r2SCAN+rVV10 shifted to the HSE06 gap gives Bi2In4S9 in P21/m a theoretical onset–gap separation (E_onset − E_gap) of 0.22 eV, a photon energy hν at the 10 per micron onset of direct absorption of 3.07 eV, a direct absorption coefficient at 589 nm of 0.00 per μm and an ideal solar cell efficiency for a 0.5 μm thick absorber with direct absorption only of 8.9 %. HSE06 gives LiVMoO4Cl in P21/m a theoretical lowest direct bandgap of 1.98 eV. r2SCAN gives Y2Fe7 in R-3m a 4d orbital population per Y atom (occupied states) of 2.3, an yttrium 4d band centre (filled states only, Fermi level at zero) of -1.97 eV, a 3d orbital population per Fe atom (occupied states) of 6.8 and an iron 3d band centre (filled states only, Fermi level at zero) of -2.30 eV. r2SCAN gives CuFeNNi2 in P4/mmm a mean Fe Bader volume of 10.2 Å³, a mean Ni Bader volume of 10.7 Å³, a mean Cu Bader volume of 12.8 Å³ and a mean N Bader volume of 7.8 Å³. r2SCAN predicts that Ca2PdN in Cmcm has an imaginary dielectric function ε2 (interband only) at 0.5 eV of 0.66, an imaginary dielectric function ε2 (interband only) at 0.75 eV of 4.2, an imaginary dielectric function ε2 (interband only) at 1 eV of 11, an imaginary dielectric function ε2 (interband only) at 1.25 eV of 9.0, an imaginary dielectric function ε2 (interband only) at 1.5 eV of 8.5 and an imaginary dielectric function ε2 (interband only) at 2 eV of 11. r2SCAN gives COSc2 in R-3m an O-site Vzz of -1.35 ×10²¹ V/m², an asymmetry parameter of the electric field gradient at O of 0.00, an absolute value of the nuclear quadrupole coupling constant of oxygen of 0.834 MHz and a highest NQR transition frequency for O of 0.250 MHz. r2SCAN gives F6LiRu in R-3 an E(VB) − E(VB−1) in the spin channel of the valence-band maximum of 0.06 eV. HSE06 gives FrLiCm2O4 in Cmcm a theoretical lowest direct bandgap of 4.02 eV and a theoretical band gap in the presence of spin-orbit coupling of 3.58 eV. r2SCAN predicts that Fe3ScTa2 in P4/mmm has a worst-axis ρ0λ of 17.7 ×10⁻¹⁶ Ω m². r2SCAN gives LaPd5Sn2 in Immm a real part of the dielectric function at 633 nm of -5.4 and an ε2 at 633 nm of 19. r2SCAN gives Nb2Pd4Pt in C2/m a density of states at the Fermi energy of 0.76 per eV per atom. r2SCAN gives Co2MoRh in Cmcm an elastic stiffness C11 of 377 GPa, an elastic stiffness C12 of 196 GPa, an elastic stiffness C13 of 162 GPa, an elastic stiffness C22 of 428 GPa, an elastic stiffness C23 of 117 GPa and an elastic stiffness C33 of 450 GPa. r2SCAN predicts that Ge2MgPdSr in I-4m2 has an average imaginary part of the interband relative permittivity (800–2500 nm) of 22. r2SCAN+rVV10 gives IKN in P21/c a theoretical lowest direct bandgap of 3.73 eV and a theoretical band gap in the presence of spin-orbit coupling of 3.42 eV. r2SCAN predicts that Cd4OS3 in Pmn21 has an electron effective mass mn* (density of states) of 0.14 m₀, a CB effective density of states at 300 K of 1.4e+18 cm⁻³, an energy separation to the next conduction band of 1.57 eV, an effective mass of holes of 1.2 m₀, a valence band DOS mass of 1.5 m₀ and an effective density of states in the valence band at 300 K of 4.7e+19 cm⁻³. r2SCAN gives NpS3Th in Pnma a theoretical bandgap energy of 0.00 eV.